Q: What does r2SCAN give for NiPt6Al2 in Fmmm, No. 69?
A: The formation energy is -0.66 eV/atom.

Task: estimate the r2SCAN+rVV10 result for Ba2SbCl in Pnma, No. 62.
Answer: formation energy -1.98 eV/atom

Q: What does r2SCAN give for Sr3LaPt2 in C2/m, No. 12?
A: The formation energy is -0.78 eV/atom.

Q: What does r2SCAN give for Pt2AlSi in P21/m, No. 11?
A: The formation energy is -0.81 eV/atom.